First-principles data

Calculations on Mg3Zr4 (P6_3/m, no. 176) with DFT-PBEsol yield a C33 of 139.9 GPa, a C44 of 31.30 GPa, a ν_VRH of 0.284, a longitudinal wave velocity of the polycrystalline aggregate of 5.048 km s⁻¹, an aggregate shear-wave velocity VS of 2.773 km s⁻¹ and a ΘD (elastic) of 328.4 K. With DFT-PBEsol, we obtain for Cd3Zn5Se4Te4 (R3m, no. 160) a C33 of 94.21 GPa, a C44 of 17.12 GPa and a ν_VRH of 0.330.